| compound | symmetry | case | functional | remark | E_surf [J/m²] | measured |
|---|---|---|---|---|---|---|
| wurtzite GaN | P63mc | (10-10) surface, 8.3 Å film | DFT-LDA | doubtful: it includes the strain energy of another functional's geometry | 1.90 | - |
| LiFe2ZnAs2 | Pmma | (110)-oriented surface, 7.7 Å thick film | DFT (PBE) | doubtful: it includes the strain energy of another functional's geometry | 1.19 | - |
| W | Im-3m | (110)-oriented surface, 11.2 Å thick film | WC | doubtful: it includes the strain energy of another functional's geometry | 3.55 | W (Im-3m): mean surface energy 2.8 J/m² (crystal-vapor) |
| wurtzite GaAs | P6_3mc | (11-20)-oriented surface, 4.0 Å thick film | WC | doubtful: it includes the strain energy of another functional's geometry | 0.53 | GaAs (F-43m): surface energy 0.76 J/m² (single crystal, (110) face, double cantilever beam) |
| wurtzite ZnO | P63mc | (10-10) surface, 14.2 Å film | DFT (PBE) | - | 0.86 | - |
| AlCu | R-3m | (10-10)-oriented surface, 4.0 Å thick film | PET-OMat-S (machine-learned potential) | - | 1.14 | - |
| GaAl2P3 | P3m1 | (11-20) surface, 5.8 Å film | DFT (PBEsol) | - | 1.01 | - |
| NiWO4 | P2/c | (001) surface, 7.4 Å film | PBE+U | doubtful: it includes the strain energy of another functional's geometry | 1.24 | - |
| InGaPSb | P3m1 | (11-20)-oriented surface, 8.4 Å thick film | r2SCAN meta-GGA | doubtful: it includes the strain energy of another functional's geometry | 0.23 | - |
| AuCuSn2 | Imm2 | (010)-oriented surface, 5.2 Å thick film | PBE+D3(BJ) | doubtful: it includes the strain energy of another functional's geometry | 1.30 | - |
| GeSiO4 | P-42_1m | (100)-oriented surface, 4.4 Å thick film | DFT (PBE) | doubtful | 0.23 | - |
| KAg2AsO4 | I-42m | (100)-oriented surface, 11.8 Å thick film | r²SCAN+D4 | - | 0.51 | - |
| CrCo2 | I4/mmm | (100)-oriented surface, 9.8 Å thick film | DFT (PBEsol) | doubtful | 3.42 | - |
| ThOs2Si2 | I4/mmm | (100)-oriented surface, 6.3 Å thick film | r2SCAN meta-GGA | - | 2.48 | - |
| rock-salt SnAs | Fm-3m | (001) surface, 17.2 Å film | SevenNet-0 (machine-learned potential) | - | 0.18 | - |
| PbTe | Fm-3m | (110) surface, 18.1 Å film | DFT (PBE) | doubtful: it includes the strain energy of another functional's geometry | 0.26 | - |
| InGa2ScN4 | P3m1 | (11-20)-oriented surface, 6.7 Å thick film | r²SCAN+SOC | doubtful: it includes the strain energy of another functional's geometry | 1.46 | - |
| NaSnN | P63mc | (11-20) surface, 5.0 Å film | DFT-LDA | doubtful: it includes the strain energy of another functional's geometry | 1.03 | - |
| Nb2AsP | Imm2 | (010) surface, 6.8 Å film | DFT-LDA | doubtful: it includes the strain energy of another functional's geometry | 2.79 | - |
| GaAlN2 | P4/mmm | (110)-oriented surface, 14.5 Å thick film | DFT-LDA | doubtful: it includes the strain energy of another functional's geometry | 1.55 | - |
| B20 NiSi | - | (001)-oriented surface, 9.0 Å thick film | PET-OMat-S (machine-learned potential) | - | 0.84 | - |
| h-MgO | - | (11-20)-oriented surface, 3.5 Å thick film | DFT-LDA | doubtful: it includes the strain energy of another functional's geometry | 1.46 | MgO (Fm-3m): mean surface energy 1 J/m² (298 K, in vacuum or inert gas) |
| K3P | P63/mmc | (0001) surface, 20.3 Å film | PET-OMat-S (machine-learned potential) | - | 0.19 | - |
| hexagonal WSi2 | P6222 | (0001) surface, 11.1 Å film | DFT (PBE) | - | 1.91 | - |
| L10 FePd | P4/mmm | (110) surface, 3.8 Å film | AM05 | doubtful: it includes the strain energy of another functional's geometry | 2.17 | - |
| BaSrCl4 | P4/mmm | (101)-oriented surface, 4.1 Å thick film | DFT (PBE) | doubtful: it includes the strain energy of another functional's geometry | 0.14 | - |
| alpha-quartz GeO2 | P3221 | (0001) surface, 7.6 Å film | DFT (PBEsol) | - | 0.81 | - |
| L12 Ni3Pd | Pm-3m | (111) surface, 4.2 Å film | r2SCAN meta-GGA | doubtful: it includes the strain energy of another functional's geometry | 1.87 | - |
| orthorhombic PdSi | - | (010)-oriented surface, 8.6 Å thick film | DFT (PBEsol) | - | 1.62 | - |
| ZrTiNbN3 | Imm2 | (010)-oriented surface, 6.6 Å thick film | DFT (PBE) | - | 1.27 | - |
| Tl2PbSnTe4 | C2/m | (100)-oriented surface, 7.4 Å thick film | DFT (PBEsol) | - | 0.35 | - |
| Sc5AlN6 | C2/m | (100)-oriented surface, 6.6 Å thick film | DFT (PBE) | doubtful: it includes the strain energy of another functional's geometry | 1.03 | - |